1. LiGeBiSe$_{3}$ (#156), P3m1 ordering, 50% unlike pairs: r²SCAN+rVV10+SOC (remark: doubtful: it includes the strain energy of another functional's geometry) ΔE relative to the P3m1 ordered structure (33% unlike pairs) -0.149 meV/atom
2. Ga$_{3}$PAsSb (#156), P3m1 ordering, 8% unlike pairs: GGA-PBEsol ΔE relative to the P3m1 ordered structure (33% unlike pairs) -1.286 meV/atom
3. Zr3S2Se2Te2 (P-3m1), P-3m1 order with 0% unlike pairs: LDA (remark: doubtful: it includes the strain energy of another functional's geometry) ΔE relative to the P3m1 ordered structure (33% unlike pairs) -4.700 meV/atom